DFT results

Crystal & Symmetry & Case & Method & Remark & Result \\
\hline
Sn2GeSiO8 & Imm2 & - & HSEsol & - & computed lowest direct band-gap energy E_dir 3.708 eV; mh* (harmonic average over directions) 1.346 m₀ \\
CoPtPdCu & #99 & Ni-on-Co substitution (NiCo), substitution level 1/8 & r2SCAN+rVV10 & doubtful & M_tot per cell 20.44 μB \\
CoNi2Te2 & #72 & - & PBEsol & - & ΔEf -0.14 eV/atom \\
LiVN2 & #122 & Ti-on-vanadium substitution (Ti_V), substitution level 1/10 & AM05 & doubtful & M_tot per cell 0.023 μB; highest spin moment of any atom 0.001 μB \\